Task: estimate the r2SCAN result for Sc4PTe2Se (P2/m).
Answer: mean interband ε″ (800–2500 nm) 12

Task: estimate the r2SCAN result for LaPdCuAs2 (I-4m2).
Answer: mean interband ε″ (800–2500 nm) 30

Q: What does r2SCAN give for Sc4RhZn2Ga (R-3m)?
A: The mean interband ε″ (800–2500 nm) is 30.

Task: estimate the r2SCAN result for Ti3VRu2 (P4/mmm).
Answer: mean interband ε″ (800–2500 nm) 26

Task: estimate the r2SCAN result for Zr4PS5 (C2/m).
Answer: mean interband ε″ (800–2500 nm) 8.4

Q: What does r2SCAN give for HfCu2Al5 (I4/mmm)?
A: The mean interband ε″ (800–2500 nm) is 32.

Task: estimate the r2SCAN result for LaNi2SbP (P4/nmm).
Answer: mean interband ε″ (800–2500 nm) 31

Q: What does r2SCAN give for ThAu2Al2 (P4/nmm)?
A: The mean interband ε″ (800–2500 nm) is 27.

Task: estimate the r2SCAN result for BaPd2AuP (P4/nmm).
Answer: mean interband ε″ (800–2500 nm) 22

Task: estimate the r2SCAN result for ZrTiCo2 (P4/mmm).
Answer: mean interband ε″ (800–2500 nm) 20

Task: estimate the r2SCAN result for UCo6Ge6 (P6/mmm).
Answer: mean interband ε″ (800–2500 nm) 31

Task: estimate the r2SCAN result for Sc8CTe3S3 (R-3m).
Answer: mean interband ε″ (800–2500 nm) 21